Calculated properties

Calculations on neutral H at an interstitial site in MnAlB (space group C2/m) (36-atom simulation cell, with respect to the elemental phases) with DFT (PBEsol) yield an E_form of 0.3 eV.